Calculated properties

Q: What does DFT-r2SCAN give for a neutral V_H center in a sheet of H₂Cd₂O₃ (vs. pure elements, 28 atoms/cell)?
A: The defect formation enthalpy ΔH_f is 2.84 eV.

Task: estimate the DFT-PBEsol result for a neutral Pd_Pt center in MgPtPdAg (space group Pmmm, #47) (vs. pure elements, 32 atoms/cell).
Answer: defect formation enthalpy ΔH_f 0.02 eV

Task: estimate the r²SCAN+SOC result for a neutral V_Ti center in Ti₂Ir₂Sn (space group P4/mbm, #127) (vs. pure elements, 30 atoms/cell) (remark: doubtful: it includes the strain energy of another functional's geometry).
Answer: defect formation enthalpy ΔH_f 3.94 eV

Task: estimate the MACE-MPA-0 (machine-learned potential) result for a neutral Cd vacancy (site 2 of 5) in Cd5ZnS4Se2 (space group Cm) (24-atom cell, from the pure elements).
Answer: defect formation enthalpy ΔH_f 2.73 eV

Q: What does DFT-r2SCAN give for a neutral O interstitial in CsPb2F5 (space group I4/mmm) (32-atom cell, from the pure elements)?
A: The defect formation enthalpy ΔH_f is 1.38 eV.

Task: estimate the r²SCAN+D4 result for a neutral As-on-Se antisite in La4As3Se (space group P2/c) (32-atom cell, from the pure elements).
Answer: defect formation enthalpy ΔH_f 1.12 eV

Q: What does rev-vdW-DF2 give for a neutral V_N center in CaLa₂SbN (space group P4/mmm, #123) (vs. pure elements, 40 atoms/cell)?
A: The defect formation enthalpy ΔH_f is 3.66 eV.

Task: estimate the DFT-PBEsol result for a neutral Au vacancy (next to 12 Au) in VAu4 (space group Fmmm) (30-atom cell, V-rich).
Answer: defect formation enthalpy ΔH_f 0.65 eV

Task: estimate the DFT-PBEsol result for a neutral V_Zr center (6-fold site) in Zr₃Ge₂ (space group P4/mbm, #127) (30-site supercell, μ_Zr at the Zr-rich limit).
Answer: defect formation enthalpy ΔH_f 3.80 eV

Q: What does BEEF-vdW give for a neutral Mn_Ta center in Mg₄Ta₃MnN₈ (space group R3̄m, #166) (vs. pure elements, 32 atoms/cell) (remark: doubtful: it includes the strain energy of another functional's geometry)?
A: The defect formation enthalpy ΔH_f is 1.88 eV.

Task: estimate the DFT-PBEsol result for a neutral V_Mg center (site 3 of 3) in Mg₅In (space group Cmmm, #65) (36-site supercell, μ_In at the In-rich limit).
Answer: defect formation enthalpy ΔH_f 0.74 eV

Q: What does DFT-PBEsol give for a neutral Cu_Au center in Pd₅Au₂Cu (space group I4/mmm, #139) (vs. pure elements, 32 atoms/cell)?
A: The defect formation enthalpy ΔH_f is 0.11 eV.

Q: What does DFT-HSE06 give for a neutral V_Mo center in MoRu₂Si (space group P4/mmm, #123) (vs. pure elements, 32 atoms/cell) (remark: doubtful: it includes the strain energy of another functional's geometry)?
A: The defect formation enthalpy ΔH_f is 3.16 eV.

Task: estimate the DFT-HSE06 result for a neutral V_Cl center in NaSnF₂Cl (space group P2₁/m, #11) (vs. pure elements, 30 atoms/cell).
Answer: defect formation enthalpy ΔH_f 3.20 eV

Q: What does r²SCAN+D4 give for a neutral V_In center (site 2 of 3) in In₅AlP₆ (space group C2, #5) (vs. pure elements, 36 atoms/cell)?
A: The defect formation enthalpy ΔH_f is 5.04 eV.

Q: What does PET-OMat-S (machine-learned potential) give for a neutral V_Sb center (site 2 of 3) in Ga₃AsSb₂ (space group Pmm2, #25) (vs. pure elements, 24 atoms/cell)?
A: The defect formation enthalpy ΔH_f is 2.36 eV.

Task: estimate the DFT-HSE06 result for a neutral Ru_Zr center (11-fold site) in ZrRuSi (space group Cc, #9) (vs. pure elements, 36 atoms/cell) (remark: doubtful: it includes the strain energy of another functional's geometry).
Answer: defect formation enthalpy ΔH_f 2.29 eV

Q: What does DFT-r2SCAN give for a neutral Ni_Ti center (9-fold site) in HfTi₂Ni₂Si₃ (space group Pm, #6) (vs. pure elements, 32 atoms/cell)?
A: The defect formation enthalpy ΔH_f is 0.89 eV.

Q: What does MS-PBEl give for a neutral V_Si center (site 2 of 15) in SnSi₁₅ (space group P3m1, #156) (64-site supercell, μ_Sn at the Sn-rich limit) (remark: doubtful: it includes the strain energy of another functional's geometry)?
A: The defect formation enthalpy ΔH_f is 0.75 eV.

Q: What does DFT-HSE06 give for a neutral V_Te center (site 2 of 3) in WMo₂Te₆ (space group P6̄m2, #187) (vs. pure elements, 36 atoms/cell) (remark: doubtful: it includes the strain energy of another functional's geometry)?
A: The defect formation enthalpy ΔH_f is 3.06 eV.

Q: What does DFT-r2SCAN give for a neutral V_Ga center (site 3 of 7) in Ga₇P₄AsSb₂ (space group Cm, #8) (vs. pure elements, 28 atoms/cell)?
A: The defect formation enthalpy ΔH_f is 3.27 eV.

Q: What does r²SCAN+SOC give for a neutral V_Te center in Sr₄SbTe₃ (space group Pm3̄m, #221) (vs. pure elements, 32 atoms/cell)?
A: The defect formation enthalpy ΔH_f is 2.12 eV.

Task: estimate the DFT-HSE06 result for a neutral Ni_As center in gersdorffite-P213 (nickel arsenic sulfide) (vs. pure elements, 24 atoms/cell) (remark: doubtful: it includes the strain energy of another functional's geometry).
Answer: defect formation enthalpy ΔH_f -1.44 eV

Task: estimate the vdW-DF-cx result for a neutral V_Y center in Y₃Ir₂In₄ (space group P6̄, #174) (vs. pure elements, 27 atoms/cell) (remark: doubtful: it includes the strain energy of another functional's geometry).
Answer: defect formation enthalpy ΔH_f 3.84 eV

Q: What does MS1 give for a neutral V_Si center (site 7 of 7) in Si₁₁C (space group Pmm2, #25) (48-site supercell, μ_Si at the Si-rich limit) (remark: doubtful: it includes the strain energy of another functional's geometry)?
A: The defect formation enthalpy ΔH_f is 1.86 eV.

Task: estimate the vdW-DF3-opt2 result for a neutral v_Ti center in Ti₂VGe₆ (space group C222, #21) (vs. pure elements, 36 atoms/cell) (remark: doubtful: it includes the strain energy of another functional's geometry).
Answer: defect formation enthalpy ΔH_f 3.06 eV

Q: What does DFT-r2SCAN give for a neutral F vacancy (site 3 of 4) in InNH5OF4 (space group P-1) (24-atom cell, from the pure elements)?
A: The defect formation enthalpy ΔH_f is 5.61 eV.

Task: estimate the PET-MAD-S 1.6 (machine-learned potential) result for a neutral Nbᵢ center in Fr₂NbF₆ (space group P3̄m1, #164) (vs. pure elements, 27 atoms/cell).
Answer: defect formation enthalpy ΔH_f 4.98 eV

Task: estimate the SevenNet-l3i5 (machine-learned potential) result for a neutral V_As center (site 1 of 2) in Sn₄As₃S (space group Cmmm, #65) (vs. pure elements, 32 atoms/cell).
Answer: defect formation enthalpy ΔH_f 0.31 eV

Q: What does DFT-HSE06 give for a neutral Cd interstitial in BaCdOSe (space group P63mc) (32-atom cell, from the pure elements)?
A: The defect formation enthalpy ΔH_f is 2.90 eV.

Q: What does SOGGA11 give for a neutral Sb vacancy (site 1 of 7) in In2Ga5Sb7 (space group R3m) (42-atom cell, from the pure elements) (remark: doubtful: it includes the strain energy of another functional's geometry)?
A: The defect formation enthalpy ΔH_f is 1.97 eV.

Task: estimate the PET-OMat-S (machine-learned potential) result for a neutral V_Se center (site 2 of 2) in MgZn₅Se₂Te₄ (space group P3m1, #156) (vs. pure elements, 36 atoms/cell).
Answer: defect formation enthalpy ΔH_f 2.99 eV